Calculated properties

* orthorhombic BaO$_{6}$Sb$_{2}$ (#55): r2SCAN lowest zone-center optical phonon frequency (negative if imaginary) 69.61 1/cm
* orthorhombic AuLa$_{2}$Ni$_{2}$ (#71): PET-OMat-S (machine-learned potential) lowest zone-center optical phonon frequency (negative if imaginary) 74.83 1/cm
* tetragonal Co$_{2}$FeNNi (#123), at the lattice parameters of FeCo$_{2}$PdN: r2SCAN lowest zone-center optical phonon frequency (negative if imaginary) 113.9 1/cm
* tetragonal HfRh$_{3}$Ti$_{2}$ (#123): PBEsol lowest zone-center optical phonon frequency (negative if imaginary) 72.01 1/cm, basal-plane ρ$_{e}$-ph at 300 K 39.41 uOhm cm, c-axis electron-phonon resistivity at 300 K 82.43 uOhm cm, electron-phonon interaction constant lambda 0.622, electronic mean free path at T = 300 K 3.172 nm
* Y3NbO7 (Cmcm): PBEsol lowest zone-center optical phonon frequency (negative if imaginary) -98.20 1/cm, ⟨ε$_{∞}$⟩ 4.993, zero-frequency electronic refractive index (directional average) 2.234
* tetragonal AlGa$_{2}$InSb$_{4}$ (#82): PBEsol lowest zone-center optical phonon frequency (negative if imaginary) 47.94 1/cm
* ZrAgInAl (Pmmm): HSE06 lowest zone-center optical phonon frequency (negative if imaginary) 85.60 1/cm
* alpha-Cl$_{2}$Mg, shear strain of +1.8% between the [1-100] and [11-20] directions: rVV10 lowest zone-center optical phonon frequency (negative if imaginary) 150.8 1/cm